Calculated properties

Within r2SCAN, Al5P2AsSb2 [R3m, rhombohedral] is found to have a D_calc of 3.510 g/cm^3, a mean nearest-neighbour (NN) spacing of 2.454 Å, a unit cell dimension a of 4.095 Å, a c-axis lattice parameter of 50.37 Å and a mean distance d_avg of the 4 nearest atoms from the Al site of 2.514 Å.

Within r2SCAN, K3BO3 [P63/m] is found to have a D_calc of 1.781 g/cm^3, a mean nearest-neighbour (NN) spacing of 1.910 Å, a unit cell dimension a of 9.800 Å, a c-axis lattice parameter of 3.948 Å and a mean distance d_avg of the 3 nearest atoms from the K site of 2.694 Å.

Within PBEsol, CdHgSeTe [R3m] is found to have a D_calc of 6.863 g/cm^3, a mean nearest-neighbour (NN) spacing of 2.697 Å, a unit cell dimension a of 4.467 Å, a c-axis lattice parameter of 21.83 Å and a mean distance d_avg of the 4 nearest atoms from the Hg site of 2.750 Å.

Within r2SCAN, PbGe9 [Cm, monoclinic] is found to have a D_calc of 5.850 g/cm^3, a mean nearest-neighbour (NN) spacing of 2.481 Å, a unit cell dimension a of 13.60 Å, a lattice parameter b of 4.095 Å, a c-axis lattice parameter of 10.06 Å and a β (conventional cell) of 119.3 °.

Ge3Ga3Sb3SeS2 [P31m, trigonal] was studied in r2SCAN+D3(BJ), where its D_calc equals 4.923 g/cm^3, its mean nearest-neighbour (NN) spacing equals 2.465 Å, its unit cell dimension a equals 6.762 Å, its c-axis lattice parameter equals 7.968 Å, its Se–neighbour distance averaged over the 3 closest atoms equals 2.527 Å and its S–neighbour distance averaged over the 3 closest atoms equals 2.406 Å.

Within PBEsol, NdFeSi3 [I4mm, tetragonal] is found to have a D_calc of 6.000 g/cm^3, a mean nearest-neighbour (NN) spacing of 2.366 Å, a unit cell dimension a of 4.038 Å, a c-axis lattice parameter of 9.651 Å and a mean distance d_avg of the 5 nearest atoms from the Fe site of 2.233 Å.

KLiMg2As2 [P4mm, tetragonal] was studied in r2SCAN, where its D_calc equals 2.695 g/cm^3, its mean nearest-neighbour (NN) spacing equals 2.833 Å, its unit cell dimension a equals 4.368 Å, its c-axis lattice parameter equals 7.897 Å and its mean distance d_avg of the 9 nearest atoms from the Li site equals 3.170 Å.

Within r2SCAN, TaTi3Mo4 [Pmmm, orthorhombic] is found to have a D_calc of 9.219 g/cm^3, a mean nearest-neighbour (NN) spacing of 2.716 Å, a unit cell dimension a of 3.177 Å, a lattice parameter b of 4.515 Å, a c-axis lattice parameter of 8.894 Å and an average Ti-site bond length (first coordination sphere) of 2.885 Å.

ScZrRuCu [P4mm] was studied in r2SCAN, where its D_calc equals 7.299 g/cm^3, its mean nearest-neighbour (NN) spacing equals 2.788 Å, its unit cell dimension a equals 3.248 Å, its c-axis lattice parameter equals 6.487 Å and its mean distance d_avg of the 8 nearest atoms from the Cu site equals 2.829 Å.

Within r2SCAN, HfZrH4 [P4/mmm, tetragonal] is found to have a D_calc of 8.559 g/cm^3, a mean nearest-neighbour (NN) spacing of 2.049 Å, a Zr–neighbour distance averaged over the 8 closest atoms of 2.070 Å and a Hf–neighbour distance averaged over the 8 closest atoms of 2.044 Å.

NbRh3 [Pm-3m, cubic] (-3% biaxial strain parallel to (110)) was studied in r2SCAN, where its D_calc equals 12.00 g/cm^3, its mean nearest-neighbour (NN) spacing equals 2.652 Å, its shortest Rh nearest-neighbour distance equals 2.652 Å, its longest Rh–neighbour distance in the first coordination sphere equals 2.794 Å and its relative change in the (110) interplanar spacing equals 2.198 %.

Within r2SCAN, VRuCoPt [Pmmm, orthorhombic] is found to have a D_calc of 13.13 g/cm^3, a mean nearest-neighbour (NN) spacing of 2.579 Å, a Pt–neighbour distance averaged over the 12 closest atoms of 2.630 Å and a Co–neighbour distance averaged over the 12 closest atoms of 2.630 Å.

Within r2SCAN, Sc4Nb3VSi4 [I-42m, tetragonal] is found to have a D_calc of 4.759 g/cm^3, a mean nearest-neighbour (NN) spacing of 2.711 Å, a unit cell dimension a of 5.451 Å, a c-axis lattice parameter of 14.60 Å, a Nb–neighbour distance averaged over the 8 closest atoms of 2.712 Å and a V–neighbour distance averaged over the 8 closest atoms of 2.689 Å.

Zr2CSb [P6_3/mmc, hexagonal] was studied in r2SCAN, where its D_calc equals 7.278 g/cm^3, its mean nearest-neighbour (NN) spacing equals 2.510 Å, its unit cell dimension a equals 3.462 Å, its c-axis lattice parameter equals 13.90 Å and its mean distance d_avg of the 3 nearest atoms from the Zr site equals 2.342 Å.

Within r2SCAN, Cd2AlIn3O8 [R-3m, rhombohedral] is found to have a D_calc of 6.614 g/cm^3, a mean nearest-neighbour (NN) spacing of 2.060 Å, a unit cell dimension a of 6.423 Å, a c-axis lattice parameter of 15.27 Å, an Al–neighbour distance averaged over the 6 closest atoms of 1.975 Å and an In–neighbour distance averaged over the 6 closest atoms of 2.172 Å.

Sr2Ag [I4/mmm, tetragonal] was studied in r2SCAN, where its D_calc equals 4.158 g/cm^3, its mean nearest-neighbour (NN) spacing equals 3.378 Å, its unit cell dimension a equals 3.960 Å, its c-axis lattice parameter equals 14.42 Å and its mean distance d_avg of the 9 nearest atoms from the Sr site equals 3.682 Å.